Task: estimate the r2SCAN result for orthorhombic Pr3Rh2Sn2 (space group #57).
Answer: bulk modulus K 82 GPa

Task: estimate the r2SCAN+rVV10 result for SrCd2Cl6 (space group P-31m).
Answer: bulk modulus K 37 GPa

Q: What does r2SCAN+U+rVV10 give for CrVO4-type VPO4 (space group Cmcm)?
A: The bulk modulus K is 123 GPa.

Task: estimate the r2SCAN result for orthorhombic ThWB4 (space group #65).
Answer: bulk modulus K 235 GPa

Q: What does r2SCAN give for orthorhombic LaCoAl4 (space group #51)?
A: The bulk modulus K is 90 GPa.

Q: What does r2SCAN give for tetragonal Li2PbSiO4 (space group #121)?
A: The bulk modulus K is 98 GPa.

Q: What does r2SCAN+rVV10 give for monoclinic BaSiSe3 (space group #12)?
A: The bulk modulus K is 32 GPa.

Task: estimate the r2SCAN result for rock salt SrPo.
Answer: bulk modulus K 31 GPa